With r²SCAN+rVV10 with HSE06 band edges, we obtain for P on S's site in NbS4 (C2/c) (site 8f at 0.25 0.44 0.56, in the growth that favours it most) a defect formation energy ΔH$_{D}$,q (q = 0, E$_{F}$ = E$_{V}$) of 2.11 eV and a defect formation energy ΔH$_{D}$,q (q = -1, E$_{F}$ = E$_{V}$) of 2.79 eV.

Calculations on SrCl$_{2}$·2H$_{2}$O (001) (C2/c) (terminated by H over O and H) with r²SCAN+rVV10 yield a half the trace of the surface stress tensor (tensile positive) of 0.3 N/m.

With hybrid DFT (HSE06), we obtain for As on Ge's site next to a vacancy of O in rutile GeO2 (P42/mnm) an association energy (isolated defects minus complex) for As$_{Ge}$ (q = +1) + V$_{O}$ (q = +2) -> (As$_{Ge}$-V$_{O}$) (q = +3) of -0.80 eV, an association energy (isolated defects minus complex) for As$_{Ge}$ (q = +1) + V$_{O}$ (q = 0) -> (As$_{Ge}$-V$_{O}$) (q = +1) of 1.46 eV and an association energy (isolated defects minus complex) for As$_{Ge}$ (q = -1) + V$_{O}$ (q = 0) -> (As$_{Ge}$-V$_{O}$) (q = -1) of 1.43 eV.

Calculations on a configurationally random alloy of Sc$_{x}$Ca$_{1-x}$Si (x = 0.233) (Cmcm) with DFT (r2SCAN) yield an enthalpy of formation of -0.61 eV per atom.

With DFT (r2SCAN), we obtain for B interstitial migration in W (Im$\bar{3}$m) (bcc) a three-dimensional migration energy of 1.74 eV.

With DFT (r2SCAN), we obtain for the (103) surface of BaRu2P2 (I4/mmm) (ending in Ru over BaP2) a half the trace of the surface stress tensor (tensile positive) of 1.0 N/m.

With DFT (r2SCAN), we obtain for a configurationally random alloy of Ca$_{x}$Y$_{1-x}$Mo$_{6}$S$_{8}$ (x = 0.5) (R$\bar{3}$) an enthalpy of formation of -1.05 eV per atom.

Calculations on pseudocubic P$_{4}$Si$_{3}$ (110) (P$\bar{4}$3m) (terminated by SiP$_{2}$ over P, from the bulk band edges) with hybrid DFT (HSE06) yield an electron affinity of 4.98 eV.